the gas-phase dissociative electron attachment e⁻ + TaF5(NHMe2) → TaF5⁻ + HNMe2 by r²SCAN-D4//ωB97X-D3(BJ) (remark: not checked against measurements) -> thermochemical onset at 0 K 0.44 eV
gas-phase DI channel e⁻ + CHFCl2 → 2e⁻ + CFCl2⁺ + H by r²SCAN-D4//ωB97X-D3(BJ) -> thermochemical onset at 0 K 12.09 eV
solid Cu2(C5H10NSe2)4 (C5H10NSe2 has SMILES CCN(CC)C(=[Se])[Se-]), molecular crystal, space group P21/c, 2 formula units per primitive cell by rev-vdW-DF2 -> mean distance between bonded copper and selenium atoms 2.518 Å, smallest intermolecular C–H separation 2.69 Å, smallest intermolecular Se–H separation 2.74 Å, min. intermol. C-C dist. 3.55 Å, smallest intermolecular Cu–C separation 3.77 Å
bulk GaN (P63mc) in which tin occupies 6.25% of the gallium positions (impurity density 2.7×10²¹ cm⁻³), neutral dopants in a periodic supercell, undoped r2SCAN lattice parameters by r2SCAN (remark: not checked against measurements) -> spin-orbit correction to the Fermi energy measured from the conduction band minimum of the undoped host with rigid bands at the same electron density -0.001 eV
electron-induced dipolar dissociation (DD) of an isolated TaF molecule into Ta⁺ and F⁻ by ωB97M-V//ωB97X-D3(BJ) (remark: not checked against measurements; an atom's spin-orbit lowering may be too small) -> thermochemical onset at 0 K 10.29 eV
the reaction cyclo[CCCH2CHCHCCH2CH]* + O* → cyclo[CCCH2CHCHCCHCH]* + OH* on Rh(111) by rev-vdW-DF2 (remark: this method missed its lab check) -> reaction barrier referenced to the separately adsorbed reactants 1.17 eV
methyl-terminated OSG (SiCOH) with Me/Si ≈ 0.33 (Si30C10O55H30 cell), reaction Si-CH3 + H2 → Si-H + CH4 of one molecule with one Si-CH3 bond, mean of representative bonds, n = 3 by r²SCAN+rVV10 (remark: this method missed its lab check on reaction energies; the glass is a bond-switching model) -> final-state energy relative to the free reactant molecule and pristine glass (by-product in the gas phase, negative if exoergic) 0.01 eV
[Mo(NH2OH)(H2O)5]3+ (solvent: water), octahedral, quartet, ligand bound by 1 O on N, protonated at amine N; ligand, in any protonation state: hydroxylamine by ωB97M-V/SMD//B3LYP-D4 with no outer waters -> intrinsic atomic orbital (IAO) charge of the Mo atom 1.56 e, intrinsic atomic orbital (IAO) charge of the NH2OH ligand 0.35 e, average H2O ligand charge (IAO) 0.22 e, most positive IAO partial charge among the hydrogen atoms 0.453 e, Mo atomic spin density 2.86
a-SiOC (9 at.% C, H-free, Si42C10O64 supercell), reaction Si-O + H2O → Si-OH + H-O of one molecule with one Si-O bond, at one 1.68 Å bond picked for a low transition state and for a low product, with the attacked Si bonded to 3 O and 1 C, and the leaving O to 2 Si at an angle of 125° to the bond, with the molecule beside it, before it reacts by r²SCAN+rVV10 (remark: the glass is a bond-switching model) -> separation between the Si under attack and the departing O 1.70 Å, distance between the attacked Si and the O of the molecule 3.42 Å, d(O_molecule–H_transferred) 0.97 Å, r(leaving O···transferred H) 3.70 Å
an isolated pair of neutral F and Al atoms, lowest electronic state found, relative to the separate atoms by scalar-relativistic CCSD(T) (remark: not checked against measurements) -> interaction energy ΔE_int at 0.35 Å 815.7 eV, interaction energy ΔE_int at 0.4 Å 573.9 eV, interaction energy ΔE_int at 0.45 Å 415.3 eV, interaction energy ΔE_int at 0.5 Å 309.1 eV, interaction energy ΔE_int at 0.6 Å 186.0 eV, interaction energy ΔE_int at 0.7 Å 122.9 eV
diffusion of the Si vacancy along the coincidence interface of tetragonal WSi2(110) with N-terminated TiN(111), 4:9 lattice match, 0.2° rotation, strains of 1.2% and 0.4% in TiN by RPBE (remark: the same calculation in r2SCAN missed its lab check; an idealized interface) -> migration energy along [-111] 1.03 eV, migration barrier in the plane, perpendicular to [-111] 1.03 eV, minimum migration barrier over directions, relative to the bulk value 0.40 eV, migration barrier in the easiest direction minus the bulk's, plus the segregation energy -0.65 eV
gaseous WOS2, name: oxodisulfidotungsten by ωB97X-D3(BJ) -> W–O interatomic distance 1.695 Å, W–S distance (center to ligand) 2.126 Å, θ(O–W–S) 109 deg, sulfur–tungsten–sulfur angle 109 deg
tetragonal Mo2N (I41/amd, tetragonal), unsupported nanowire of diameter 0.57 nm with its axis along [100], made, Mo6N3 per period, 9 atoms in total by r2SCAN -> fractional coordination loss 1 − ⟨Z⟩/Z_bulk of the ideal cut (neighbors within 2.51 Å) 28 %, fraction of undercoordinated atoms in the ideal bulk-cut structure 78 %
a-InGaZnO (In:Ga:Zn = 5:1:6), O atom (bonded to 2 In and 2 Zn; 3.64 Å from the defect) at interstitial H (charge +1; as a hydroxyl; nearest metals Zn at 2.4 Å, Zn at 2.5 Å, In at 2.5 Å, Zn at 2.5 Å and Ga at 2.6 Å) by r2SCAN (remark: not checked against measurements; a learned potential made the glass; without the cell's charged background, about 0.2 eV higher per unit of positive charge; with the core hole its sign may differ) -> initial-state O 1s core-level binding energy shift relative to the O average in the defect-free film 0.20 eV, defect-induced initial-state shift in the O 1s binding energy of the same atom 0.11 eV
reaction TaNI* → TaN* + I* on N-terminated ε-TaN(10-11) by optB88-vdW//rev-vdW-DF2 (remark: the same calculation in rev-vdW-DF2 missed its lab check) -> activation energy (E_a) relative to the adsorbed reactant state 0.15 eV
sphalerite-type GaN with Nd occupying 33.3% of the cation sublattice, fully relaxed Ga32Nd16N48 supercell, one special quasi-random structure by r²SCAN+rVV10 (remark: the same calculation in HSE06 missed its lab check; 4f levels left out) -> calculated E_gap (counting any defect levels) 1.93 eV